Computed values

With r2SCAN, we obtain for the Mn₅PdPt₄ (310) surface (P4/m) a work function of 4.39 eV.
Calculations on the VS₂ (001) surface (I4̄m2) with r²SCAN+rVV10 yield a work function of 5.67 eV.
Calculations on the ZrFe₄Si₂ (201) surface (Pnnm) with r2SCAN yield a work function of 4.26 eV.
Calculations on the (01-13) surface of Ti5FeSb6 (P-3m1) with r2SCAN yield a work function of 4.04 eV.
With r2SCAN, we obtain for the Ca₂MnAl₃ (100) surface (P4₃32) a work function of 3.08 eV.
Calculations on the (101) surface of Ni3Ga2As (Pnma) (no spin) with r2SCAN yield a work function of 4.66 eV.
Calculations on the Ti₄Mo₂Fe₇ (101̄4) surface (R3̄m) with r2SCAN yield a work function of 3.71 eV.
Calculations on the ThMnCoSn₂ (103) surface (P4/nmm) with r2SCAN yield a work function of 4.07 eV.
Calculations on the (001) surface of CaNb4O6 (P4/mmm) with r2SCAN yield a work function of 2.64 eV.
Calculations on the FeNi₃As₈ (120) surface (P2/m) with r2SCAN yield a work function of 5.06 eV.
Calculations on the Co₃Ni₄B₃ (101̄0) surface (P6₃mc) with r2SCAN yield a work function of 4.70 eV.
Calculations on the (10-12) surface of Co2NiGa3 (P-3m1) with r2SCAN yield a work function of 4.80 eV.
Calculations on the (111) surface of MnIrSi (Pnma) with r2SCAN yield a work function of 4.50 eV.
With r2SCAN, we obtain for the Co₂Si₃ (112̄0) surface (P3̄m1) (spin polarisation off) a work function of 4.95 eV.
With r2SCAN, we obtain for the HfZn₃ (221) surface (Fm3̄m) a work function of 4.57 eV.
With r²SCAN+rVV10, we obtain for the Co₂CrGe Heusler alloy (331) surface a work function of 4.31 eV.
With r2SCAN, we obtain for the PtHg (101̄0) surface (P6/mmm) a work function of 4.79 eV.
Calculations on the Zn₂SnSb₂ (601) surface (C2/m) with r²SCAN+rVV10 yield a work function of 4.77 eV.
Calculations on the Y₆Fe₃Ni (010) surface (Amm2) with r2SCAN yield a work function of 2.88 eV.
With r2SCAN, we obtain for the TaAsTe (001) surface (Immm) a work function of 4.84 eV.
Calculations on the CoZn (102) surface (Pnma) with PBEsol yield a work function of 4.75 eV.
With r2SCAN, we obtain for the MnFeB (001) surface (C2/m) a work function of 3.87 eV.
With PBEsol, we obtain for the (310) surface of Re3Co (Pm-3n) (no spin) a work function of 4.81 eV.
Calculations on the MoN₉ (120) surface (I4/m) with r2SCAN yield a work function of 4.17 eV.
With r2SCAN, we obtain for the (10-1) surface of Zr4IrSi4 (C2/m) a work function of 3.70 eV.
Calculations on the CoMnO₃ (0001) surface (R3̄) with r2SCAN yield a work function of 4.49 eV.
Calculations on the (0001) surface of ZrTi3C2 (P-3m1) with r2SCAN yield a work function of 3.73 eV.
With r2SCAN, we obtain for the (201) surface of CrMn2Co3B3 (Pmma) a work function of 4.20 eV.
Calculations on the TaFe₅C (110) surface (P4/mmm) with r2SCAN yield a work function of 4.77 eV.
Calculations on the Fe₅B₃ (102) surface (I4/mcm) with r2SCAN yield a work function of 4.71 eV.
Calculations on the Ti₃Sn (211) surface (Pm3̄n) with r2SCAN yield a work function of 3.75 eV.
With r2SCAN, we obtain for the CoNi₂ (011̄2) surface (P3̄m1) a work function of 4.66 eV.